Computed values

Compound & Theory & Energy per unit interface area [J m-2] \\
\hline
Hf$_5$Si$_3$/Si(110) Schottky contact, with In segregation & r²SCAN & 1.07 \\
NbAu$_2$/O-terminated diamond(111) Schottky contact & r²SCAN & -4.00 \\
ErSi on diamond(110) & r²SCAN & 3.58 \\
YGe/AlP(001) Schottky contact & r²SCAN & -0.08 \\
AuSn/GaAs(110) Schottky contact & r²SCAN & 0.69 \\
HfRh/InP(001) Schottky contact & r²SCAN & 0.15 \\
PdTe$_2$/Cd$_2$SeTe(001) Schottky contact & r²SCAN & 0.59 \\
Ti$_2$N/Ge(111) Schottky contact & r²SCAN & 0.44 \\
Ti3Au on diamond(110) & r²SCAN & 2.70 \\
Cr$_3$Ga/6H-SiC(000$\bar{1}$) Schottky contact & r²SCAN & 2.41 \\
Ag on α-Ga2O3(0001) & r²SCAN & 1.44 \\
YH$_2$/Ge(001) Schottky contact & r²SCAN & 0.35 \\